| compound | symmetry | method | theoretical band-gap energy reduced by the depth of the small hole polaron level [eV] |
|---|---|---|---|
| hexagonal Li2O2 | P63/mmc, #194 | derived from HSE06, and from the study of self-trapping (r²SCAN, with the carrier's self-interaction removed) | 2.23 |
| Rb2PtH4 | P42/mnm, #136 | derived from HSE06, and from the study of self-trapping (r²SCAN, with the carrier's self-interaction removed) | 2.24 |